{"formula": "As₂HgSn", "sg": "I-42d, tetragonal", "case": "(100) surface", "xc": "RPBE", "remark": "relaxed again to a volume 9% larger than its try's", "hydrogen adsorption energy calculated with the RPBE functional [eV]": 0.18}
{"formula": "N₃NiTh₂", "sg": "Immm, orthorhombic", "case": "(013) surface", "xc": "RPBE", "hydrogen adsorption energy calculated with the RPBE functional [eV]": -0.70}
{"formula": "Cu₂FeMn₄V₅", "sg": "Pmma, orthorhombic", "case": "(001) surface, slab: large", "xc": "RPBE", "hydrogen adsorption energy calculated with the RPBE functional [eV]": -0.18, "sulfur adsorption energy calculated with the RPBE functional [eV]": -1.11, "ΔE_H* − ΔE_S* (RPBE) [eV]": 0.93}
{"formula": "Al₁₀W₃Zn₅", "sg": "P321, trigonal", "case": "(0001) surface, slab: large", "xc": "RPBE", "hydrogen adsorption energy calculated with the RPBE functional [eV]": -0.40}